First-principles data

Task: estimate the HSE06 result for the (100) surface of MgTl2SiSe4 [I-42m] (7.9 Å film).
Answer: γ_surf 0.13 J/m2

Q: What does r2SCAN give for the (11-20) facet of Cu2Ni2Ru [R-3m] (8.9-Å-thick slab)?
A: The vacuum work function is 4.46 eV.

Task: estimate the r2SCAN result for a Cd substitutional on Zn in a sheet of SSeSnZn (substituted fraction x = 1/9) (remark: doubtful).
Answer: conduction band minimum below the vacuum level 3.85 eV

In the lab, NiF2 (P42/mnm) shows an ordered moment of 2 μB (rutile, for Ni).
Q: What does r2SCAN+rVV10 give for rutile nickel fluoride?
A: The largest local magnetic moment (spin contribution) is 1.738 μ_B.

Task: estimate the HSE06 result for CrRhTaV3 [Pm].
Answer: D(E) averaged from about 0.4 eV below to about 0.4 eV above EF 0.442 states/eV per atom and alloy formation enthalpy from the Cmmm parent compounds V4CrRh and Ta4CrRh 38.42 meV/atom

Task: estimate the LDA result for Co substituting for Cu in La3Cu [Pnma] (25% Co).
Answer: D(E) averaged from about 0.4 eV below to about 0.4 eV above EF 1.319 states/eV per atom

Task: estimate the PET-OMat-S (machine-learned potential) result for the (001) facet of Co2Ni8Pt [C2/m] (16.1-Å-thick slab).
Answer: γ_surf 2.60 J/m2

Task: estimate the PBEsol result for Cr2HfVN4 [R3m] (remark: doubtful).
Answer: net magnetic moment μ 0.40 μB/atom

Q: What does mBEEF give for the (0001) facet of Cu2MgZn4 [R-3m] (6.2-Å-thick slab) (remark: doubtful: it includes the strain energy of another functional's geometry)?
A: The γ_surf is 1.01 J/m2.

Q: What does SevenNet-0 (machine-learned potential) give for Co6Ge2ScU3 [P3m1]?
A: The V/N is 14.7 Å³/atom.

Task: estimate the PET-MAD-S 1.6 (machine-learned potential) result for a neutral In monovacancy (next to 3 Ag and 6 In) in Ag3Au3In2 [P3m1] (32-atom simulation cell, with respect to the elemental phases).
Answer: formation enthalpy -0.16 eV

Q: What does r2SCAN+SOC give for the (100) facet of Pb3S2Se [Immm] (8.4-Å-thick slab) (remark: doubtful: it includes the strain energy of another functional's geometry)?
A: The γ_surf is 0.24 J/m2.